Simulation summary

Calculations on SrLi2Au2Al2 in R-3m (on the lattice of SrMg2Au2Al2) with r²SCAN yield an elastic modulus C33 of 26.26 GPa, an elastic modulus C44 of 5.89 GPa, a Poisson's ratio (Voigt–Reuss–Hill average) of 0.351, a polycrystalline P-wave velocity of 2.853 km s⁻¹, a polycrystalline shear wave velocity of 1.368 km s⁻¹ and a Debye temperature derived from elastic moduli of 162.3 K.
Calculations on TaWS2Se2 in P-3m1 with rVV10 yield an elastic modulus C33 of 62.28 GPa, an elastic modulus C44 of 10.37 GPa and a Poisson's ratio (Voigt–Reuss–Hill average) of 0.267.
Calculations on Al3Mo2Cu in P4/mmm with HSE yield an elastic modulus C33 of 273.7 GPa, an elastic modulus C44 of 62.79 GPa, a Poisson's ratio (Voigt–Reuss–Hill average) of 0.314, a polycrystalline P-wave velocity of 5.950 km s⁻¹, a polycrystalline shear wave velocity of 3.101 km s⁻¹ and a Debye temperature derived from elastic moduli of 420.0 K.
With GGA-PBEsol, we obtain for Nb2Pt in P4/nmm an elastic modulus C33 of 343.3 GPa, an elastic modulus C44 of 51.93 GPa, a Poisson's ratio (Voigt–Reuss–Hill average) of 0.365, a polycrystalline P-wave velocity of 4.897 km s⁻¹, a polycrystalline shear wave velocity of 2.257 km s⁻¹ and a Debye temperature derived from elastic moduli of 295.4 K.
Calculations on Ni3Sb in P63/mmc with r²SCAN yield an elastic modulus C33 of 287.1 GPa, an elastic modulus C44 of 52.09 GPa, a Poisson's ratio (Voigt–Reuss–Hill average) of 0.347, a polycrystalline P-wave velocity of 5.246 km s⁻¹, a polycrystalline shear wave velocity of 2.538 km s⁻¹ and a Debye temperature derived from elastic moduli of 365.3 K.
With AM05+U, we obtain for YCuTe2 in P-3m1 an elastic modulus C33 of 115.6 GPa, an elastic modulus C44 of 28.63 GPa, a Poisson's ratio (Voigt–Reuss–Hill average) of 0.302, a polycrystalline P-wave velocity of 3.704 km s⁻¹, a polycrystalline shear wave velocity of 1.971 km s⁻¹ and a Debye temperature derived from elastic moduli of 224.4 K.
With HSE, we obtain for MoCr3Al2C2 in P3m1 an elastic modulus C33 of 386.3 GPa, an elastic modulus C44 of 169.4 GPa, a Poisson's ratio (Voigt–Reuss–Hill average) of 0.212, a polycrystalline P-wave velocity of 8.389 km s⁻¹, a polycrystalline shear wave velocity of 5.073 km s⁻¹ and a Debye temperature derived from elastic moduli of 744.6 K.
With rVV10, we obtain for TaSn2S6 in R-3 an elastic modulus C33 of 34.46 GPa, an elastic modulus C44 of 9.58 GPa and a Poisson's ratio (Voigt–Reuss–Hill average) of 0.267.